r²SCAN ΔSCF on HSE06 geometries run on commensurately strained Al₀.₂₅Ga₀.₇₅N on (0001) GaN, Al atom (bonded to 4 N at 1.89 to 1.91 Å; 3.4 Å from the defect's centre; 4.2 Å into the Al0.25Ga0.75N from the interface at the Ga face (0001) of GaN) at interstitial H (charge +1; 5.4 Å into the Al0.25Ga0.75N from the interface at the Ga face (0001) of GaN) in a stack (remark: atoms' shifts narrowly missed their lab check; one small model of the interface; the alloy is an ordered stand-in; the frozen core made Al's shifts 12% off in test molecules) finished: core-level Al 2p binding-energy shift (relative to the same atom without the defect) = 0.36 eV
PBEsol ΔSCF on HSE06 geometries run on amorphous Al2O3 on amorphous SiO2, Al atom (bonded to 4 O at 1.75 to 1.85 Å; 3.6 Å from the defect's centre; 1.5 Å into the amorphous Al2O3 from the interface) at interstitial H (charge +1; 4.0 Å into the amorphous Al2O3 from the interface) in a stack (remark: atoms' shifts narrowly missed their lab check; one small model of the interface; the frozen core made Al's shifts 12% off in test molecules) finished: core-level Al 2p binding-energy shift (relative to the same atom without the defect) = 0.51 eV, initial-state part of the Al 2p shift (relative to the same atom without the defect) = 0.51 eV, final-state (screening) part of the Al 2p shift (relative to the same atom without the defect) = 0.00 eV
r²SCAN ΔSCF run on wurtzite AlN (space group P63mc), Na on Al's site, charge -2, atom: Al with 4 N at 1.80 to 1.92 Å, 3.1 Å from the defect (remark: such values missed their lab check, which had only other elements) finished: core-level Al 2p binding-energy shift (relative to the perfect crystal) = -1.23 eV, initial-state part of the Al 2p shift (relative to the perfect crystal) = -1.22 eV, final-state (screening) part of the Al 2p shift (relative to the perfect crystal) = -0.01 eV
LAK ΔSCF on r²SCAN geometries run on amorphous Al2O3 between W(110) electrodes, Al atom (bonded to 4 O at 1.77 to 1.85 Å; 3.6 Å into the amorphous Al2O3 from the electrode's outer plane) in a stack (remark: atoms' shifts narrowly missed their lab check; one small model of the interface; the stack has a lower, rebuilt form; the shift's zero is unsure by a few tenths of an eV; the frozen core made Al's shifts 12% off in test molecules) finished: core-level Al 2p binding-energy shift (relative to the mean line 3 to 5.5 Å from the metal in the amorphous Al2O3) = 0.21 eV